crystal; space group; case; theory; remark; result
an intermediate of the gas-phase ligand exchange MoBr4 + AlCl3 → MoBr3Cl + AlBrCl2; -; triplet, with both the old and the new bonds; ωB97M-V//ωB97X-D3(BJ); not checked against measurements; relative enthalpy at 298 K (vs. separated reactants) -75.1 kJ/mol
O adatom on the Mo(110) surface with an initial Br areal density of 6.2 nm⁻²; -; simulation cell of 1.12 nm² in the surface plane; rev-vdW-DF2; this method missed its lab check on clean surfaces; "ΔE_form (ref. H₂O(g) and H₂(g)) -1.57 eV; shift in adsorption energy vs. the clean surface (positive if weaker) 0.25 eV"
adsorbed iridium cluster of 6 atoms on single-layer WSe₂; -; unreacted with the surface; PBEsol; "the same calculation in r2SCAN+rVV10 missed its lab check; the program warned about an electronic state"; energy of the heaped or upright form less the flat-lying form -1.53 eV
AlBr adsorbed on W(110); -; -; detailed balance with unit sticking on optB88-vdW//rev-vdW-DF2; the same calculation in rev-vdW-DF2 missed its lab check on binding energies; "log10 of the desorption rate constant in s⁻¹ at 200 °C -13.0; log10 of the desorption rate constant in s⁻¹ at 300 °C -8.0; log10 of the desorption rate constant in s⁻¹ at 400 °C -4.5"
Ti(C2H4)CpCl2 adsorbed on Al-terminated Al3Ti(110); -; -; rev-vdW-DF2; some starts fell apart, so it may be short-lived; "d_min(Ti_ads-Ti_surf) 2.68 Å; shortest adsorbate-to-substrate Ti–Al bond distance 2.71 Å; shortest adsorbate-to-substrate C–Al bond distance 2.06 Å; shortest adsorbate-to-substrate Cl–Al bond distance 2.38 Å; length of the longest Ti-C bond within the adsorbed species 2.62 Å; longest C–C bond in the adsorbed species 1.54 Å"
Os; P63/mmc; free-standing 3.02 nm thick (0001) film, 14 atomic layers, 300 K, current along [11-20], by projection on atomic spheres; r2SCAN; -; fraction of the ballistic conductance carried by layer 7 from the top 6.9 %
monoclinic HfO₂; -; copper incorporated on the hafnium sublattice (CuHf), net spin moment: 1 μB for charge 0, 2 μB for charge -1, metastable defect configuration for charge 0; r2SCAN; "the same atoms are lower as another defect; may be a broken-symmetry spin state; the spin is unsure; this method missed its lab check"; "charge-state transition level (−/0) referenced to the VBM 0.07 eV; charge-state transition level (−/0) under the CBM 4.51 eV"
4H-SiC; -; boron interstitial defect (Bᵢ), 4H polytype, charge +1, C3v symmetry, local vibrational mode: the 2nd highest of 2, mostly of atoms other than the defect's B, in a phonon gap; r2SCAN; -; "kinetic energy fraction of the mode localised on the largest contributor of the 3 C neighbours at 1.74 Å from the defect B 0.28; mode KE fraction on one C at 1.74 Å from defect B (2nd highest of 3 values) 0.26; 3rd highest kinetic energy distribution (KED) fraction among the 3 carbon atoms 1.74 Å from the defect's boron 0.26; kinetic energy fraction of the mode localised on the largest contributor of the 3 Si neighbours at 2.21 Å from the defect B 0.03; mode KE fraction on one Si at 2.21 Å from defect B (2nd highest of 3 values) 0.03; 3rd highest kinetic energy distribution (KED) fraction among the 3 silicon atoms 2.21 Å from the defect's boron 0.03"